We ran r²SCAN+rVV10 on Ni_6 supported on single-layer h-BN (most favorable stacked or standing-up configuration) and found that its shortest Ni-Ni distance within the cluster is 2.30 Å, its shortest distance to a surface N atom is 2.03 Å, its net Bader charge on the cluster is 0.20 e, its net Hirshfeld spin moment on the cluster is 6.2 μB and its adhesion energy against the free cluster frozen in this shape (positive if bound) is 1.38 eV.
We ran PBEsol on Ni adatom on Ni(1 ML)/Ru(0001), pseudomorphic (remark: not checked against measurements; it's partly embedded in the top layer; the added element's arrangement is assumed) and found that its hopping diffusion barrier in the easiest direction is 0.345 eV and its barrier for exchange with a surface atom is 0.426 eV.
We ran ωB97X-D3(BJ) on gaseous Mo(NtBu)(OH) (name: (tert-butylimido)(hydroxo)molybdenum) and found that its zero-point energy is 3.802 eV.
When a Ga atom (bonded to 4 O; 3.57 Å from the defect) at an O vacancy (charge 0; the missing O was bonded to 1 Ga and 2 Zn; nearest metals Ga at 1.5 Å, Zn at 1.6 Å, Zn at 2.0 Å, Ga at 3.1 Å and Zn at 3.6 Å) in amorphous Ga-Zn oxide (Ga:Zn = 1:2) is calculated with r²SCAN (remark: such values missed their lab check; a learned potential made the glass), the quadrupole coupling C_Q of ⁷¹Ga is 12.3 MHz and the field-gradient asymmetry η is 0.76.